First-principles data

RuO4 adsorbed on amorphous Si3N4 surface with 4.3 F atoms and 4.3 NH groups per nm² (supercell area of 1.16 nm²) was studied in r²SCAN+rVV10 (remark: one patch of a glass that a learned potential made; the slab has a lower form), where its nearest-neighbor distance from the molecule's O to surface H equals 2.24 Å and its Bader charge of the adsorbate equals -0.07 e. Within r²SCAN+rVV10, MoO2Br2 adsorbed on SiOCH, modeled as methylated amorphous SiO2 with 2.8 Si-CH3 and 1.4 OH per nm² (supercell area of 1.45 nm²) (remark: one patch of a glass that a learned potential made; the slab may have a lower form) is found to have a nearest-neighbor distance from the molecule's O to surface H of 1.88 Å and a Bader charge of the adsorbate of 0.03 e. Within r²SCAN+rVV10, H2O adsorbed on a full inhibitor layer of aniline (bound by aniline + OH* → C6H6N* + H2O; 4.2 per nm²) on Cu2O(100) model of the Cu native oxide, with 5.6 bridging OH sites per nm² (supercell area of 1.43 nm²) is found to have a nearest-neighbor distance from the molecule's O to surface H of 1.87 Å and a Bader charge of the adsorbate of -0.04 e. Within r²SCAN+rVV10, Mo(CO)6 adsorbed on a full inhibitor layer of pivalic acid (bound by tBuCOOH + OH* → C5H9O2* + H2O; 3.6 per nm²), less one molecule per cell, on amorphous Al2O3 surface with an OH density of 7.2 nm⁻² (supercell area of 1.11 nm²) (remark: one patch of a glass that a learned potential made; the slab has a lower form) is found to have a nearest-neighbor distance from the molecule's O to surface H of 2.51 Å, a Mo height of the precursor above the pristine layer's top heavy atom of 1.9 Å and a Bader charge of the adsorbate of -0.02 e. Within r²SCAN+rVV10, tricarbonyl(1,3-cyclohexadiene)ruthenium adsorbed on amorphous Ta2O5 surface with an OH density of 4.7 nm⁻² (supercell area of 1.27 nm²) (remark: one patch of a glass that a learned potential made; the slab has a lower form) is found to have a nearest-neighbor distance from the molecule's O to surface H of 1.99 Å and a Bader charge of the adsorbate of 0.05 e. Methoxo(methyl)bis(methylcyclopentadienyl)hafnium adsorbed on a full inhibitor layer of bis(dimethylamino)dimethylsilane (bound by SiMe2(NMe2)2 + H* → SiC4H12N* + C2H7N; 1.7 per nm²), less one molecule per cell, on amorphous HfO2 with 6.7 OH per nm² (1.19 nm² cell) was studied in r²SCAN+rVV10 (remark: one patch of a glass that a learned potential made), where its nearest-neighbor distance from the molecule's O to surface H equals 1.77 Å, its Hf height of the precursor above the pristine layer's top heavy atom equals -1.1 Å and its Bader charge of the adsorbate equals 0.01 e. Within r²SCAN+rVV10, Mo(CO)6 adsorbed on OH-terminated a-WO3 (4.1 OH/nm²) as a model for tungsten native oxide (supercell area of 1.46 nm²) (remark: one patch of a glass that a learned potential made) is found to have a nearest-neighbor distance from the molecule's O to surface H of 1.98 Å and a Bader charge of the adsorbate of 0.00 e.